compound  symmetry  functional  result
Au8 Bi1 Ca3  No. 156  r2SCAN  field gradient Vzz (Bi) 23.7 ×10²¹ V/m²; field gradient's asymmetry (Bi) 0.00; quadrupole coupling size (Bi) 241 MHz; highest NQR line (Bi) 40.2 MHz
EuRh2  Fd-3m  r2SCAN  field gradient Vzz (Eu) 0.00 ×10²¹ V/m²; field gradient Vzz (Rh) -5.07 ×10²¹ V/m²; field gradient's asymmetry (Rh) 0.00